First-principles data

zinc metasilicate in Cm, -2% biaxial strain in the (001) plane | PBEsol (remark: doubtful) | reciprocal of the direction-averaged inverse hole effective mass: 1.426 m_0
BaGe6N8 in Imm2 | r2SCAN | reciprocal of the direction-averaged inverse hole effective mass: 1.296 m_0
GeCO4 in C2, on the lattice of SiCO4 | PBE (remark: doubtful) | reciprocal of the direction-averaged inverse hole effective mass: 2.999 m_0
ZnGaAlO4 in Imma | GLLB-SC (remark: doubtful) | reciprocal of the direction-averaged inverse hole effective mass: 1.597 m_0
InAlO3 in R3m, -3% biaxial strain in the (11-20) plane, other dimensions held | r2SCAN+rVV10 (remark: doubtful) | reciprocal of the direction-averaged inverse hole effective mass: 1.568 m_0
magnesium metagermanate in R32, -1.6% biaxial strain in the (11-20) plane | PBE (remark: doubtful) | reciprocal of the direction-averaged inverse hole effective mass: 2.377 m_0
SnSi4C5 in P3m1, +1.12% shear strain between [1-100] and [11-20] | r2SCAN | reciprocal of the direction-averaged inverse hole effective mass: 0.631 m_0
Sc4InN5 in Immm, -0.75% biaxial strain in the (100) plane | PBEsol | reciprocal of the direction-averaged inverse hole effective mass: 0.444 m_0 | E_strained − E_unstrained: 2.012 meV per atom | ⟨σ∥⟩ (tension positive): -3.530 GPa
PbMgSe2 in Cm | mBJ | reciprocal of the direction-averaged inverse hole effective mass: 0.203 m_0
WMoS2Se2 in P3m1, +1.5% biaxial strain in the (0001) plane | vdW-DF-C09 | reciprocal of the direction-averaged inverse hole effective mass: 0.691 m_0
PbAl2ZrO6 in R32, on the lattice of BaAl2ZrO6 | SCAN | reciprocal of the direction-averaged inverse hole effective mass: 1.396 m_0
aluminum orthotantalate in Pbcn, -0.5% biaxial strain in the (001) plane | PBEsol (remark: doubtful) | reciprocal of the direction-averaged inverse hole effective mass: 1.454 m_0